Calculated properties

Formula  System  Functional  Binding energy Eb (Sc_Hf× + Li_i• -> (Sc_Hf–Li_i)•, > 0 is attractive) [eV]  Binding energy Eb (Sc_Hf′ + Li_i• -> (Sc_Hf–Li_i)×, > 0 is attractive) [eV]
monoclinic HfO2  Li_i-Sc_Hf pair  PBE0  0.31  0.55